Computed values

r2SCAN run on In3GaAl4Sb8 (Pm) finished: directional harmonic mean hole mass ⟨1/mh*⟩⁻¹ = 0.125 mₑ
LDA run on AlPSiS (P3m1), sheet, 3 layers finished: directional harmonic mean hole mass ⟨1/mh*⟩⁻¹ = 4.424 mₑ
EV93 run on MgPb2S2Se (P3m1) finished: directional harmonic mean hole mass ⟨1/mh*⟩⁻¹ = 0.263 mₑ
BEEF-vdW run on La2YIn3Te6 (C2/m) finished: directional harmonic mean hole mass ⟨1/mh*⟩⁻¹ = 0.246 mₑ
rev-vdW-DF2 run on CsPdO6I (P312) (remark: doubtful) finished: directional harmonic mean hole mass ⟨1/mh*⟩⁻¹ = 4.345 mₑ
r2SCAN+rVV10 run on CrAsS4 (C2/m) (remark: doubtful) finished: directional harmonic mean hole mass ⟨1/mh*⟩⁻¹ = 1.511 mₑ
EV93 run on MoTe2 (P-6m2), 2D slab, 2 ML finished: directional harmonic mean hole mass ⟨1/mh*⟩⁻¹ = 0.657 mₑ
PBEsol run on BaInGaO4 (Imma) (remark: doubtful) finished: directional harmonic mean hole mass ⟨1/mh*⟩⁻¹ = 2.726 mₑ
r2SCAN run on Cs4SeSO6 (P3m1) (remark: doubtful) finished: directional harmonic mean hole mass ⟨1/mh*⟩⁻¹ = 3.744 mₑ
r2SCAN run on SrCaCr2O8 (I-4m2) (remark: doubtful) finished: directional harmonic mean hole mass ⟨1/mh*⟩⁻¹ = 4.945 mₑ
r2SCAN+SOC run on AuInTe2 (I-42m) finished: directional harmonic mean hole mass ⟨1/mh*⟩⁻¹ = 0.575 mₑ
LDA run on K2HF (R-3m) finished: directional harmonic mean hole mass ⟨1/mh*⟩⁻¹ = 3.319 mₑ